Computed values

At the GGA-PBEsol level, BiMoN₃ in Cmcm (remark: without LO-TO splitting) shows a highest zone-center phonon frequency of 865 cm⁻¹.